Computed values

- tetragonal Ga3PSb2 (I-4m2, no. 119), same cell size and shape as Al3PSb2: PBEsol average nearest-neighbor distance 2.537 Å, mean bond length between the Ga site and its 4 nearest neighbours 2.566 Å
- orthorhombic AgCu3Ni2Sn2 (Amm2, no. 38), ε_biax = +3% in the (010) plane, all other strains zero: PBE average nearest-neighbor distance 2.684 Å, d_min(Sn–first shell) 2.717 Å, longest Sn bond length in the first coordination shell 2.955 Å
- monoclinic Fe2CoNi (P2/m, no. 10), ε_biax = -2.4% in the (100) plane, all other strains zero: PBE average nearest-neighbor distance 2.387 Å, d_min(Co–first shell) 2.380 Å, longest Co bond length in the first coordination shell 2.451 Å
- hexagonal Hf3CN2 (P6322, no. 182), ε_biax = +2.4% in the (0001) plane, all other strains zero: r2SCAN average nearest-neighbor distance 2.315 Å, d_min(C–first shell) 2.314 Å, longest C bond length in the first coordination shell 2.314 Å
- rhombohedral BiFeO3 (R3c), +1.5% biaxial strain in the (0001) plane, other dimensions held: PBEsol average nearest-neighbor distance 2.018 Å, d_min(Bi–first shell) 2.296 Å, longest Bi bond length in the first coordination shell 2.484 Å
- rhombohedral Ga4AlAs5 (R3m, no. 160), same cell size and shape as Ga4AlP5: PBE average nearest-neighbor distance 2.383 Å, mean bond length between the As site and its 4 nearest neighbours 2.384 Å
- Ga6PAs2Sb3 (Pm), +1% uniaxial strain along [010], other dimensions held: PBEsol average nearest-neighbor distance 2.477 Å, d_min(P–first shell) 2.352 Å, longest P bond length in the first coordination shell 2.481 Å
- monoclinic ScLuF6 (P2/m, no. 10): PBEsol (remark: doubtful) average nearest-neighbor distance 2.134 Å, unit-cell edge length a 4.164 Å
- trigonal InGaAlP3 (P3m1, no. 156), same cell size and shape as InGaAlAs3: PBEsol average nearest-neighbor distance 2.471 Å, mean bond length between the P site and its 4 nearest neighbours 2.518 Å
- β-cobalt aluminide, same cell size and shape as CoFe: PBE average nearest-neighbor distance 2.468 Å, mean bond length between the Al site and its 8 nearest neighbours 2.468 Å
- monoclinic RuNi3Ge2Si2 (Pm, no. 6), ε_biax = -3% in the (001) plane, all other strains zero: PBEsol average nearest-neighbor distance 2.291 Å, d_min(Ge–first shell) 2.304 Å, longest Ge bond length in the first coordination shell 2.624 Å
- tetragonal TiNbRu2 (P4/mmm, no. 123), shear strain of +1.2% between the [110] and [001] directions: PBE average nearest-neighbor distance 2.667 Å, d_min(Ru–first shell) 2.644 Å, longest Ru bond length in the first coordination shell 3.350 Å
- TiVGe2Si2 (C2), on the lattice of TiTaGe2Si2: PBEsol average nearest-neighbor distance 2.579 Å, mean bond length between the V site and its 14 nearest neighbours 2.878 Å
- orthorhombic ZrWN2 (Pmm2, no. 25), same cell size and shape as VWN2: LDA average nearest-neighbor distance 2.074 Å, mean bond length between the Zr site and its 6 nearest neighbours 2.136 Å
- orthorhombic TaNiGeSi (Pmn21, no. 31), same cell size and shape as HfNiGeSi: PBEsol average nearest-neighbor distance 2.433 Å, mean bond length between the Ta site and its 12 nearest neighbours 2.839 Å
- monoclinic WAs2O7 (P21/c, no. 14), ε_biax = +2.4% in the (010) plane, all other strains zero: LDA average nearest-neighbor distance 1.739 Å, d_min(As–first shell) 1.707 Å, longest As bond length in the first coordination shell 2.334 Å
- Al5As4Sb (R3m), on the lattice of Ga5As4Sb: PBE average nearest-neighbor distance 2.504 Å, mean bond length between the Al site and its 4 nearest neighbours 2.533 Å
- wurtzite lithium iodide, ε_biax = -2.25% in the (0001) plane, all other strains zero: PBEsol average nearest-neighbor distance 2.700 Å, d_min(I–first shell) 2.700 Å, longest I bond length in the first coordination shell 2.709 Å
- monoclinic Pb3Ge5 (Pm, no. 6), same cell size and shape as Sn3Ge5: PBEsol average nearest-neighbor distance 2.691 Å, mean bond length between the Pb site and its 4 nearest neighbours 3.057 Å
- monoclinic Ga2AlN3 (Cc, no. 9), ε_biax = -3% in the (001) plane, all other strains zero: PBE average nearest-neighbor distance 1.882 Å, d_min(Al–first shell) 1.858 Å, longest Al bond length in the first coordination shell 1.884 Å
- Hf2Zr3N5 (R-3m), +1% uniaxial strain along [010], other dimensions held: PBE average nearest-neighbor distance 2.274 Å, d_min(Zr–first shell) 2.290 Å, longest Zr bond length in the first coordination shell 2.331 Å
- Fe5Ni3 (C2), -4.5% uniaxial strain along [010], other dimensions held: PBEsol average nearest-neighbor distance 2.386 Å, d_min(Fe–first shell) 2.356 Å, longest Fe bond length in the first coordination shell 2.574 Å
- HgGaSSe, sheet, +1% biaxial strain in its plane: PBE average nearest-neighbor distance 2.531 Å, thickness excluding van der Waals radii 5.608 Å, d_min(Se–first shell) 2.861 Å, longest Se bond length in the first coordination shell 2.861 Å
- Nb2C (P-3m1), +1.5% shear strain between [11-20] and [0001]: PBE average nearest-neighbor distance 2.193 Å, d_min(Nb–first shell) 2.193 Å, longest Nb bond length in the first coordination shell 2.196 Å
- rock-salt CdTe (Fm-3m), +1% biaxial strain in the (001) plane, other dimensions held: PBEsol average nearest-neighbor distance 2.993 Å, d_min(Cd–first shell) 2.993 Å, longest Cd bond length in the first coordination shell 3.022 Å
- hexagonal Sc2YAlO6 (P-6m2, no. 187), same cell size and shape as Sc2InAlO6: r2SCAN average nearest-neighbor distance 1.987 Å, mean bond length between the Y site and its 5 nearest neighbours 2.074 Å
- CdMn4S5 (R-3m), +1.5% biaxial strain in the (0001) plane, other dimensions held: PBEsol average nearest-neighbor distance 2.527 Å, d_min(Mn–first shell) 2.493 Å, longest Mn bond length in the first coordination shell 2.528 Å
- monoclinic Au2Ni3Sn2 (C2/m, no. 12), uniaxial strain ∥ [001]: +1.5%, transverse dimensions constant: PBE average nearest-neighbor distance 2.605 Å, d_min(Ni–first shell) 2.588 Å, longest Ni bond length in the first coordination shell 2.737 Å
- cubic tin selenide (Fm-3m, no. 225), same cell size and shape as GeSe: LDA average nearest-neighbor distance 2.758 Å, mean bond length between the Sn site and its 6 nearest neighbours 2.758 Å
- hexagonal TiMoN2 (P63/mmc, no. 194), ε_biax = +2% in the (0001) plane, all other strains zero: LDA average nearest-neighbor distance 2.148 Å, d_min(Ti–first shell) 2.166 Å, longest Ti bond length in the first coordination shell 2.166 Å
- Ti8CN3 (C222), +3.6% biaxial strain in the (001) plane, other dimensions held: r2SCAN average nearest-neighbor distance 2.099 Å, d_min(C–first shell) 2.112 Å, longest C bond length in the first coordination shell 2.132 Å
- orthorhombic AuTe2I (Pmma, no. 51), uniaxial strain ∥ [010]: -2.4%, transverse dimensions constant: r2SCAN average nearest-neighbor distance 2.873 Å, d_min(Au–first shell) 2.693 Å, longest Au bond length in the first coordination shell 2.693 Å